{"compound": "amorphous InGaZnO4", "system": "O atom (bonded to 1 In, 1 Ga and 2 Zn; 2.85 Å from the defect) at interstitial H (charge -1; as H on metal; nearest metals Ga at 1.6 Å, Zn at 1.8 Å, Zn at 2.9 Å, Zn at 3.2 Å and Zn at 3.3 Å)", "method": "r2SCAN", "remark": "such values missed their lab check; a learned potential made the glass; the structure isn't a minimum in HSE06; usually not the lowest form at this charge", "¹⁷O C_Q [MHz]": -2.29, "asymmetry parameter of the nuclear quadrupole interaction": 0.78}
{"compound": "a-In–Ga–Zn–O with cation ratio In:Ga:Zn = 2:1:1", "system": "O atom (bonded to 2 In and 1 Ga; 2.72 Å from the defect) at interstitial H (charge -1; as H on metal; nearest metals Ga at 1.6 Å, Zn at 2.4 Å, In at 2.7 Å, In at 3.3 Å and In at 3.3 Å)", "method": "HSE06 on r2SCAN geometries", "remark": "such values missed their lab check; a learned potential made the glass; usually not the lowest form at this charge", "¹⁷O C_Q [MHz]": 4.99}
{"compound": "a-In–Ga–Zn–O with cation ratio In:Ga:Zn = 4:2:3", "system": "O atom (bonded to 2 In and 2 Zn; 2.66 Å from the defect) at interstitial H (charge -1; as H on metal; nearest metals In at 1.9 Å, In at 1.9 Å, Ga at 2.8 Å, Ga at 2.9 Å and In at 3.2 Å)", "method": "HSE06 on r2SCAN geometries", "remark": "such values missed their lab check; a learned potential made the glass; usually not the lowest form at this charge", "¹⁷O C_Q [MHz]": 2.72}
{"compound": "a-In–Ga–Zn–O with cation ratio In:Ga:Zn = 3:1:2", "system": "O atom (bonded to 1 Ga and 3 Zn; 3.47 Å from the defect) at an O vacancy holding two H (charge 0; as two H on metals; the missing O was bonded to 2 In, 1 Ga and 1 Zn; nearest metals In at 2.1 Å, In at 2.1 Å, Ga at 2.3 Å, Zn at 2.8 Å and Ga at 3.3 Å)", "method": "r2SCAN", "remark": "such values missed their lab check; a learned potential made the glass; includes a lasting rearrangement of the glass", "¹⁷O C_Q [MHz]": -2.71, "asymmetry parameter of the nuclear quadrupole interaction": 0.70}